First-principles data

We ran r²SCAN on IrMnSn in F-43m and found that its highest magnetic moment on any atom is 3.90 μ_B, its saturation magnetisation μ_0M_s is 0.00 T, its absolute DOS spin polarization at EF is 0.0 % and its energetic preference for ferromagnetism over the lowest-lying alternative ordering is -175 meV per magnetic atom.
We ran GGA-PBE on CrIr3 in Pm-3m and found that its highest magnetic moment on any atom is 1.72 μ_B, its saturation magnetisation μ_0M_s is 0.25 T, its absolute DOS spin polarization at EF is 46 % and its energetic preference for ferromagnetism over the lowest-lying alternative ordering is 84 meV per magnetic atom.
When LaLuGe in P4/nmm is calculated with r2SCAN+rVV10 (remark: the magnetic order is undecided), the highest magnetic moment on any atom is 0.34 μ_B, the saturation magnetisation μ_0M_s is 0.22 T, the absolute DOS spin polarization at EF is 33 % and the energetic preference for ferromagnetism over the lowest-lying alternative ordering is 3.4 meV per magnetic atom.
When rock-salt vanadium nitride is calculated with r2SCAN+rVV10, the highest magnetic moment on any atom is 1.03 μ_B, the saturation magnetisation μ_0M_s is 0.00 T, the absolute DOS spin polarization at EF is 0.0 % and the energetic preference for ferromagnetism over the lowest-lying alternative ordering is -131 meV per magnetic atom.
When TlHf2TiS6 in P-62m is calculated with r²SCAN (remark: the magnetic order is undecided), the highest magnetic moment on any atom is 0.50 μ_B, the saturation magnetisation μ_0M_s is 0.00 T, the absolute DOS spin polarization at EF is 0.0 % and the energetic preference for ferromagnetism over the lowest-lying alternative ordering is -1.3 meV per magnetic atom.
We ran r²SCAN on CeNiSi in I41md and found that its highest magnetic moment on any atom is 0.53 μ_B, its saturation magnetisation μ_0M_s is 0.12 T, its absolute DOS spin polarization at EF is 38 % and its energetic preference for ferromagnetism over the lowest-lying alternative ordering is 6 meV per magnetic atom.
When Ba2CuMoO6 in I4/mmm is calculated with r2SCAN+U, the highest magnetic moment on any atom is 0.66 μ_B, the saturation magnetisation μ_0M_s is 0.00 T and the energetic preference for ferromagnetism over the lowest-lying alternative ordering is -36 meV per magnetic atom.
When Co3La in R-3m is calculated with r²SCAN, the highest magnetic moment on any atom is 1.82 μ_B, the saturation magnetisation μ_0M_s is 0.00 T, the absolute DOS spin polarization at EF is 0.0 % and the energetic preference for ferromagnetism over the lowest-lying alternative ordering is -9 meV per magnetic atom.
We ran r²SCAN on CaLaMg2Si2 in P4mm and found that its highest magnetic moment on any atom is 0.21 μ_B, its saturation magnetisation μ_0M_s is 0.07 T, its absolute DOS spin polarization at EF is 87 % and its energetic preference for ferromagnetism over the lowest-lying alternative ordering is 27 meV per magnetic atom.
We ran r²SCAN on AsNbRu in Ima2 and found that its highest magnetic moment on any atom is 0.08 μ_B, its saturation magnetisation μ_0M_s is 0.02 T, its absolute DOS spin polarization at EF is 14 % and its energetic preference for ferromagnetism over the lowest-lying alternative ordering is 0.0 meV per magnetic atom.
When CCrMn2Sn in P4/mmm is calculated with r²SCAN, the highest magnetic moment on any atom is 3.14 μ_B, the saturation magnetisation μ_0M_s is 0.00 T, the absolute DOS spin polarization at EF is 0.0 % and the energetic preference for ferromagnetism over the lowest-lying alternative ordering is -73 meV per magnetic atom.
We ran r²SCAN on Gd2CuAuPb2 in P3m1 and found that its highest magnetic moment on any atom is 7.13 μ_B, its saturation magnetisation μ_0M_s is 0.00 T, its absolute DOS spin polarization at EF is 0.0 % and its energetic preference for ferromagnetism over the lowest-lying alternative ordering is -18 meV per magnetic atom.